Calculated properties

bare TiN(100), tricarbonyl(trimethylenemethane)ruthenium adsorbed on a full inhibitor layer of N,N-dimethylaniline (bound by PhNMe2 → C8H10N* + ½ H2; 2.2 per nm²), 1.78 nm² cell
functional: rev-vdW-DF2//r2SCAN+rVV10
remark: not checked against measurements; its electronic state is in doubt
molecular E_ads, negative for exothermic adsorption: -0.49 eV

isolated neutral Ga–Sb diatomic system, lowest electronic state found, spin-unrestricted
functional: scalar-relativistic r2SCAN
N↑ − N↓ at 1.4 Å separation: 0.00
N↑ − N↓ at 1.5 Å separation: 0.00
N↑ − N↓ at 1.6 Å separation: 0.00
N↑ − N↓ at 1.8 Å separation: 0.00
N↑ − N↓ at 2 Å separation: 0.00
N↑ − N↓ at 2.2 Å separation: 2

adsorbed In cluster of size n = 4 on Al(111), lowest form found, unreacted with the surface
functional: GGA-PBEsol
remark: the same calculation in r2SCAN+rVV10 missed its lab check; a larger cell may hold a lower, longer shape
cluster binding energy per atom vs. separated adatoms on the surface (positive = bound): 0.21 eV
energy to remove one atom from the cluster as an isolated adatom: 0.34 eV
average binding energy per atom of the supported cluster, free-atom reference (positive = bound): 2.72 eV
energy required to break up into separate 2- and 2-atom clusters on the surface: 0.45 eV

clean Ru(0001) surface versus an a-Ta2O5 surface with 4.7 OH groups per nm², initial uptake of bis(ethylcyclopentadienyl)ruthenium after the inhibitor aniline (100 Pa; a layer with a one-molecule gap in each cell wherever it stays), precursor at 10 Pa
functional: transition-state theory on r2SCAN+rVV10 (no better than guessing on published processes)
remark: this method missed its lab check on sticking probabilities; first steps on ideal surfaces, not a film's selectivity; one patch of a glass that a learned potential made; the limits are for a further step that takes 1 s or no time; the slab has a lower form; this approach missed its lab check on selectivity; uptake on Ru(0001) may be too high; uptake on Ta2O5 is rough
minimum log10 ratio of the uptake rate on Ru(0001) to that on Ta2O5 at 150 °C: 0.0
upper bound of log_10(r_Ru(0001)/r_Ta2O5), r = uptake rate, at 150 °C: 10.2

non-crystalline Ga2O3, O atom (bonded to 2 Ga; 2.76 Å from the defect) at an O vacancy holding two H (charge 0; as two H on metals; the missing O was bonded to 4 Ga; nearest metals Ga at 1.8 Å, Ga at 2.1 Å, Ga at 2.2 Å, Ga at 2.3 Å and Ga at 3.2 Å)
functional: r²SCAN
remark: not checked against measurements; a learned potential made the glass; with the core hole its sign may differ
initial-state contribution to the O 1s binding energy shift from the average over O atoms in the defect-free film: -0.62 eV
initial-state O 1s core-level shift (CLS) from the same atom's binding energy in the pristine structure: -0.16 eV

AlOF in the amorphous phase, reaction Al(OCH3)* + F* + CH3OH(g) → Al(OCH3)2* + HF(g) at a top Al atom (originally bonded to 4 F and 2 O), in a rebuilt form of the surface, 1.39 nm² cell
functional: r2SCAN+rVV10
remark: not checked against measurements; one site of one small amorphous model
reaction energy of the ligand's uptake: 0.17 eV

amorphous InGaZnO4 with a low mass density of 5.24 g cm⁻³, O atom (bonded to 1 Ga and 2 Zn; 3.90 Å from the defect) at an O vacancy (charge +2; the missing O was bonded to 1 In and 3 Zn; nearest metals In at 2.2 Å, Zn at 2.3 Å, Zn at 2.4 Å, Zn at 2.5 Å and Ga at 3.6 Å)
functional: r²SCAN
remark: not checked against measurements; a learned potential made the glass; includes a lasting rearrangement of the glass; without the cell's charged background, about 0.2 eV higher per unit of positive charge; with the core hole its sign may differ
initial-state contribution to the O 1s binding energy shift from the average over O atoms in the defect-free film: 0.00 eV
initial-state O 1s core-level shift (CLS) from the same atom's binding energy in the pristine structure: 0.24 eV

gas-phase dissociative ionization e⁻ + Hf(vinyl)4 → Hf(vinyl)3⁺ + C2H3 + 2 e⁻
functional: B2GP-PLYP-D3(BJ)//ωB97X-D3(BJ)
remark: not checked against measurements
thermochemical threshold E_th(0 K): 9.40 eV

Sc-substituted wurtzite GaN (45.8% cation-site substitution), stress-free, one quasi-random Ga26Sc22N48 cell
functional: r2SCAN+rVV10
ECN(Ga): 4.0
average first-shell bond length of Ga: 1.967 angstrom
ECN(Sc): 4.0
average first-shell bond length of Sc: 2.080 angstrom
ECN(N): 3.9
average first-shell bond length of N: 2.011 angstrom

reaction CO* → C* + O* on Rh(111) precovered with 4.0 CHC per nm², 1.01 nm² cell
functional: harmonic transition-state theory on r2SCAN+rVV10//rev-vdW-DF2
remark: the same calculation in rev-vdW-DF2 missed its lab check on clean surfaces' barriers; the barrier may be too high, as the path starts above the reactants' lowest state; the surface itself rearranges; the layer rearranges into a higher form than its reference, and a lower one may exist; the slab's lower magnetic state isn't used
log₁₀ of the reaction probability per gas-surface collision at 300 °C, without blocking by the layer: -14.9

bare W(110), reaction Hf(NMe2)4 → Hf(NMe2)3* + NMe2* (Hf(NMe2)4 = tetrakis(dimethylamido)hafnium) at a full inhibitor layer of methanesulfonic acid (bound by MeSO3H → CH3SO3* + ½ H2; 6.1 per nm²), less one molecule per cell,, 1.48 nm² cell
functional: r2SCAN+rVV10
remark: not checked against measurements; a lower path may exist; from a constrained structure, not a true saddle; its electronic state is in doubt; the inhibitors move aside, over an unknown barrier
activation energy E_a referenced to the adsorbed state: 3.47 eV

wurtzite ZnO (P63mc), vacancy of Zn, charge 0, spin 1, about Cs symmetry, nucleus: O with 3 Zn at 2.00 to 2.01 Å, with the most spin, mean of 2 alike
functional: r2SCAN on HSE06 geometries
remark: in a test radical the isotropic part was over 25% off the all-electron value
¹⁷O isotropic hyperfine coupling constant: -33.4 MHz
¹⁷O dipolar hyperfine coupling T (A∥ = a_iso + 2T): -39.7 MHz

antipolar orthorhombic (Pbca) HfO2 with Zr on 75% of the cation sites, with the dopants filling adjacent cation planes in turn, normal to the polar phase's c axis, stress-free, Zr24Hf8O64 cell
functional: LDA
remark: not checked against measurements
relative energy (polar Pca2_1 phase = 0): -14.5 meV per formula unit

substitutional Zn on an Hf site near the amorphous HfO2/amorphous In3GaZn2O8 interface, 5.8 Å into the amorphous HfO2 from interface 2, at a site bonded to 6 O, Fermi level at the VBM of amorphous In3GaZn2O8, against hcp Zn and hcp Hf
functional: HSE
remark: one site in one model; a hybrid's energy for a metal is a doubtful reference; not checked against measurements
formation energy of the 0 charge state: 9.31 eV
formation energy of the -1 charge state: 10.74 eV
formation energy of the -2 charge state: 11.91 eV

3C-SiC (F-43m), W on C's site, charge +2, W relaxed off the site
functional: GGA-PBEsol
remark: from a small supercell, whose images affect the defect strongly
d(W–Si) for the 3 closest Si neighboring W or its starting site: 2.28 angstrom
longitudinal force constant between W and each of the 3 nearest Si atoms neighboring it or its starting site: 18.5 eV/Å²
d(W–C) for the 3 closest C neighboring W or its starting site: 2.33 angstrom
longitudinal force constant between W and each of the 3 nearest C atoms neighboring it or its starting site: 5.5 eV/Å²
interatomic distance between W and the 4th nearest of the silicon atoms neighboring it or its starting position: 2.69 angstrom
longitudinal spring constant between tungsten and its 4th nearest silicon atom among the neighbors of its relaxed and initial positions: 3.9 eV/Å²

a-InGaZnO (In:Ga:Zn = 2:1:2), Ga atom (bonded to 4 O; 3.10 Å from the defect) at interstitial H (charge -1; as a hydroxyl; nearest metals Zn at 2.5 Å, In at 2.6 Å, Ga at 2.6 Å, Zn at 2.6 Å and Zn at 2.7 Å)
functional: r²SCAN
remark: such values missed their lab check; a learned potential made the glass; it may ionize in a larger cell; metals trap two of the electrons, and in HSE06 such forms are almost never as stable as charge +1; the sign means little, as η is near 1
C_Q (e²qQ/h) of ⁷¹Ga: -13.6 MHz
EFG tensor asymmetry: 0.90